Calculated properties

1. HgZn<sub>3</sub>SeTe<sub>3</sub> in P3m1, no. 156: PBEsol+D3 formation energy -0.19 eV/atom
2. barium nickelate in Pm-3m: r2SCAN (remark: doubtful) spin polarisation near the Fermi level -48.74 %
3. Ga<sub>2</sub>NAs in P3m1, no. 156, +1% isotropic strain within the (0001) plane: rMS-RPBEl volume 17.4 Å³/atom
4. TeBr3 in Cm, at 2 GPa: LDA volume 28.2 Å³/atom
5. ZrIrCuIn in F-43m, no. 216: HSE06 (remark: without LO-TO splitting) highest zone-center phonon frequency 192 cm-1
6. BeZnSi<sub>2</sub>P<sub>4</sub> in I-4, no. 82: PBEsol elastic constant C33 156.6 GPa, elastic constant C44 78.06 GPa, Poisson's ratio (Hill average) 0.232, longitudinal speed of sound in a polycrystal 7.699 km/s, transverse speed of sound in a polycrystal 4.546 km/s, elastic Debye temperature 576.8 K
7. Ba<sub>2</sub>Cu<sub>2</sub>In in Immm, no. 71: rev-vdW-DF2 volume 28.7 Å³/atom
8. InSnP in F-43m, no. 216: PET-OMat-S (machine-learned potential) (remark: without LO-TO splitting) highest zone-center phonon frequency 95 cm-1
9. PdNi<sub>2</sub>Zn in P4/mmm, no. 123: MACE-MPA-0 (machine-learned potential) lowest optical phonon at the zone centre (negative if imaginary) 123.4 cm⁻¹
10. Sr<sub>2</sub>ZnSe<sub>2</sub>F<sub>2</sub> in P-4m2, no. 115: PBEsol (remark: doubtful) hole mass (harmonic mean over directions) 0.700 m_e
11. MgCd<sub>2</sub>O<sub>3</sub> in P3m1, no. 156: LDA (remark: doubtful: it includes the strain energy of another functional's geometry) formation energy -1.70 eV/atom
12. Al<sub>2</sub>Se<sub>5</sub> in I4/m, no. 87, +1% (001) biaxial strain, out-of-plane dimension fixed: r2SCAN+D3(BJ)-ATM calculated smallest direct gap 2.136 eV